Computed values

hydroxylated (001) face of monoclinic-phase HfO2 bearing 7.6 bridging OH groups per square nanometer, C atom (in C4HF6; bonded to H, F and 2 C) of reacted hexafluorobutadiene (turned into C4HF6 (with H from the slab, on Hf and O)), coverage 0.95 per nm² / r2SCAN ΔSCF on r2SCAN+rVV10 geometries (remark: its lab check passed, but had no case like this; other products may be lower) / C 1s BE (vs. E_vac of the adsorbate-free surface, one-point calibration to experiment) 292.95 eV
β-Si3N4(0001) termination carrying 6.0 NH2 + 6.0 NH per nm², C atom (in a molecule with no bond to the surface; bonded to 3 H and N; one of 4 alike) of intact adsorbed Mo(NtBu)2(NMe2)2, coverage 0.67 per nm² / r2SCAN ΔSCF on r2SCAN+rVV10 geometries (remark: its lab check passed, but had no case like this) / C 1s BE (vs. E_vac of the adsorbate-free surface, one-point calibration to experiment) 289.87 eV
hydroxylated (-111) face of monoclinic-phase ZrO2 bearing 4.5 bridging OH groups per square nanometer, C atom (in C7H12NZr; bonded to H, 2 C and Zr; one of 5 alike) of the adsorbed product of the step O-Zr(C5H5)(NMe2)2* → O-ZrH(C5H5)(NMe2)* + MeN=CH2 (earlier: ZrCp(NMe2)3 binds at O-H and loses NMe2 as HNMe2), coverage 0.75 per nm² / r2SCAN ΔSCF on r2SCAN+rVV10 geometries (remark: its lab check passed, but had no case like this; the product may have lower forms) / C 1s BE (vs. E_vac of the adsorbate-free surface, one-point calibration to experiment) 289.25 eV
OH-terminated amorphous Al2O3 (7.2 OH nm⁻²), C atom (in C8H25N4Zr; bonded to 3 H and N; one of 8 alike) of reacted Zr(NMe2)4 (turned into C8H25N4Zr (with H from the slab, on O)), coverage 0.45 per nm² / HSE06 ΔSCF on r2SCAN+rVV10 geometries (remark: its lab check passed, but had no case like this; one small patch, and a learned potential made the glass; the surface is metastable, as it has a lower form; other products may be lower) / C 1s BE (vs. E_vac of the adsorbate-free surface, one-point calibration to experiment) 290.35 eV